Calculated properties

- VI3 (C2/c): r2SCAN+U+rVV10 formation enthalpy -0.56 eV per atom; vs lab value: VI3 (phase not stated): formation enthalpy = -64.7 kcal/mol (298 K)
- Mg3Ag7In2 (I4/mmm): r²SCAN distance between nearest silver atoms 2.85 Å, minimum magnesium–silver bond distance d_min 2.85 Å, minimum silver–indium bond distance d_min 2.89 Å
- ZrTi2Ni4As4 (Pm): r²SCAN second-order elastic constant C11 215 GPa, second-order elastic constant C12 102 GPa, second-order elastic constant C13 104 GPa, second-order elastic constant C22 235 GPa, second-order elastic constant C23 113 GPa, second-order elastic constant C33 264 GPa
- V4OF11 (P-1): r2SCAN+U magnetic moment at the O site -0.17 Bohr magnetons
- YAgZnF6 (P-31c): r²SCAN mean Bader basin volume V_Bader of Ag 20.7 Å³, mean Bader basin volume V_Bader of Y 12.8 Å³, mean Bader basin volume V_Bader of Zn 8.7 Å³, mean Bader basin volume V_Bader of F 15.5 Å³
- C14H6Dy2K2O18 (P-1): r2SCAN+rVV10 formation enthalpy -1.41 eV per atom
- RaAgTeF (P4/nmm): r2SCAN+rVV10 minimum radium–fluorine bond distance d_min 2.73 Å, minimum silver–tellurium bond distance d_min 2.89 Å
- Pd4CuSn (C2/m): r²SCAN Pd 4d electron count per atom (filled states) 9.4, occupied Pd 4d band center relative to the Fermi level -2.78 eV, Cu 3d electron count per atom (filled states) 9.8, occupied Cu 3d band center relative to the Fermi level -2.35 eV, Sn 5s electron count per atom (filled states) 1.3, occupied Sn 5s band center relative to the Fermi level -8.43 eV